Calculated properties

Q: What does r2SCAN+rVV10 give for the etch step (*Si)2(*SiF)GeF → the surface without it + GeF2(g) (GeF2 leaving, with its neighbour's F) on Si0.5Ge0.5(100)-(2×1), with one F on each dimer atom (at a site where one Ge atom starts bonded to F at 1.74, Si at 2.40, Si at 2.41, Si at 2.46 Å, 1.22 nm² cell) (remark: this method missed its lab check on barriers; for the first to leave a perfect terrace; one random arrangement of the alloy; the products lie above the transition state; the saddle covers only part of the step)?
A: The forward activation energy is 1.96 eV.

Q: What does RPBE//rev-vdW-DF2 give for CCCC* dissociation into CCC* and C* on the Si-terminated CoSi<sub>2</sub>(111) surface (remark: not checked against measurements; the surface itself rearranges)?
A: The surface reaction energy ΔE, each adsorbate in its own cell is 1.42 eV.

Task: estimate the LAK on r2SCAN geometries result for an O atom (bonded to 1 Ga and 2 Zn; 2.67 Å from the defect) at an O vacancy holding one H (charge -1; as H on metal; the missing O was bonded to 2 In and 1 Zn; nearest metals Zn at 1.7 Å, In at 1.7 Å, In at 2.3 Å, Zn at 3.2 Å and In at 3.3 Å) in low-density a-InGaZnO<sub>4</sub> model with ρ = 5.53 g·cm⁻³ (remark: such values missed their lab check; a learned potential made the glass; metals trap two of the electrons, and in HSE06 such forms are almost never as stable as charge +1).
Answer: NQCC C_Q for ¹⁷O 4.77 MHz

Q: What does rev-vdW-DF2 give for the saddle-point configuration for an inward Si hop at the Al-terminated Al<sub>3</sub>Ta(110) surface (1.4 Si atoms/nm², between its most stable site on the surface and that 2.15 to 5 Å deep) (remark: the saddle leads to a state with a displaced host atom)?
A: The height of Si relative to the top atomic plane of the clean surface is -3.54 Å, the nearest-neighbor Si–Al distance is 2.33 Å, the nearest-neighbor Si–Ta distance is 2.67 Å and the QTAIM charge of Si is -2.35 e.